Within LAK on r2SCAN geometries, an In atom (bonded to 5 O; to 6 O without the defect; 2.46 Å from the defect) at an O vacancy holding one H (charge -1; as H on metal; the missing O was bonded to 4 In; nearest metals In at 2.0 Å, In at 2.2 Å, In at 2.3 Å, In at 2.6 Å and Zn at 3.5 Å) in a-In-Zn-O (cation ratio In:Zn = 2:1) (remark: such values missed their lab check, which had only other elements; a learned potential made the glass; it may ionize in a larger cell; metals trap two of the electrons, and in HSE06 such forms are almost never as stable as charge +1) is found to have a quadrupole coupling constant C_Q of ¹¹⁵In of -115 MHz.
An In atom (neighbours O at 2.06, 2.19, 2.24 and 2.32 Å; H at 1.73 Å; nearest metal Zn at 2.94 Å; 1.73 Å from the defect) at an O vacancy with one H 4.3 Å away (charge +1; as H on metal; the missing O was bonded to 3 Ga and 1 Zn; the metals nearest to the vacant site are Ga at 2.1 Å, Zn at 2.2 Å, Ga at 2.4 Å, Ga at 2.5 Å and Ga at 3.1 Å) in amorphous InGaZnO₄ with a low mass density of 5.53 g cm⁻³ was studied in DFT (r2SCAN) (remark: such values missed their lab check, which had only other elements; a learned potential made the glass; the structure isn't a minimum in HSE06), where its quadrupole coupling constant C_Q of ¹¹⁵In equals -315 MHz and its EFG asymmetry parameter η equals 0.60.
Within LAK on r2SCAN geometries, an In atom (bonded to 4 O at 2.06 to 2.14 Å) in amorphous In₂O₃ (a-In₂O₃) (quenched sample no. 6, free of defects) (remark: such values missed their lab check, which had only other elements; a learned potential made the glass) is found to have a quadrupole coupling constant C_Q of ¹¹⁵In of 232 MHz.
An In atom (bonded to 5 O at 2.07 to 2.56 Å) in amorphous mixed oxide of indium, gallium and zinc in the atomic proportions 10:1:1 (quenched sample no. 5, free of defects) was studied in LAK on r2SCAN geometries (remark: such values missed their lab check, which had only other elements; a learned potential made the glass), where its quadrupole coupling constant C_Q of ¹¹⁵In equals 234 MHz.
Within r2SCAN with semicore states, an In atom (bonded to 5 O at 2.07 to 2.33 Å) in amorphous mixed oxide of indium, gallium and zinc in the atomic proportions 1:1:2 (quenched sample no. 7, free of defects) (remark: such values missed their lab check, which had only other elements; a learned potential made the glass) is found to have a quadrupole coupling constant C_Q of ¹¹⁵In of 154 MHz.
An In atom (bonded to 4 O; to 5 O without the defect; 3.07 Å from the defect) at an O vacancy (charge +2; the missing O was bonded to 4 In; nearest metals In at 2.2 Å, In at 2.5 Å, In at 2.6 Å, In at 2.7 Å and In at 3.1 Å) in amorphous mixed oxide of indium, gallium and zinc in the atomic proportions 3:1:1 was studied in HSE06 on r2SCAN geometries (remark: such values missed their lab check, which had only other elements; a learned potential made the glass), where its quadrupole coupling constant C_Q of ¹¹⁵In equals -94 MHz.
An In atom (bonded to 6 O; 3.06 Å from the defect) at interstitial H (charge -1; as H on metal; nearest metals In at 1.8 Å, In at 2.1 Å, In at 3.1 Å, Ga at 3.3 Å and Ga at 3.3 Å) in a-In-Ga-O (cation ratio In:Ga = 1:1) was studied in DFT (r2SCAN) (remark: such values missed their lab check, which had only other elements; a learned potential made the glass; usually not the lowest form at this charge; includes a lasting rearrangement of the glass), where its quadrupole coupling constant C_Q of ¹¹⁵In equals -198 MHz and its EFG asymmetry parameter η equals 0.50.
An In atom (bonded to 5 O at 2.14 to 2.24 Å) in a-In-Zn-O (cation ratio In:Zn = 1:1) (quenched sample no. 7, free of defects) was studied in r2SCAN with semicore states (remark: such values missed their lab check, which had only other elements; a learned potential made the glass), where its quadrupole coupling constant C_Q of ¹¹⁵In equals 269 MHz.
An In atom (bonded to 6 O at 2.08 to 2.33 Å) in amorphous mixed oxide of indium, gallium and zinc in the atomic proportions 2:1:1 (quenched sample no. 8, free of defects) was studied in r2SCAN with semicore states (remark: such values missed their lab check, which had only other elements; a learned potential made the glass; the sign means little, as η is near 1), where its quadrupole coupling constant C_Q of ¹¹⁵In equals 188 MHz.
Within DFT (r2SCAN), an In atom (bonded to 5 O; to 6 O without the defect; 3.79 Å from the defect) at an O vacancy (charge 0; the missing O was bonded to 2 In and 2 Zn; nearest metals In at 1.5 Å, In at 2.0 Å, Zn at 2.5 Å, Zn at 2.9 Å and Zn at 3.0 Å) in a-In-Zn-O (cation ratio In:Zn = 1:3) (remark: such values missed their lab check, which had only other elements; a learned potential made the glass; includes a lasting rearrangement of the glass) is found to have a quadrupole coupling constant C_Q of ¹¹⁵In of 279 MHz and an EFG asymmetry parameter η of 0.78.
Within LAK on r2SCAN geometries, an In atom (bonded to 5 O at 2.06 to 2.23 Å) in amorphous mixed oxide of indium, gallium and zinc in the atomic proportions 4:1:1 (quenched sample no. 7, free of defects) (remark: such values missed their lab check, which had only other elements; a learned potential made the glass) is found to have a quadrupole coupling constant C_Q of ¹¹⁵In of 186 MHz.
An In atom (bonded to 5 O; to 6 O without the defect; 2.68 Å from the defect) at an O vacancy (charge 0; the missing O was bonded to 3 In and 1 Ga; nearest metals Ga at 1.6 Å, In at 2.0 Å, In at 2.3 Å, In at 2.7 Å and Ga at 3.4 Å) in amorphous In-Ga oxide (In:Ga = 3:1) was studied in LAK on r2SCAN geometries (remark: such values missed their lab check, which had only other elements; a learned potential made the glass; it may ionize in a larger cell), where its quadrupole coupling constant C_Q of ¹¹⁵In equals -193 MHz.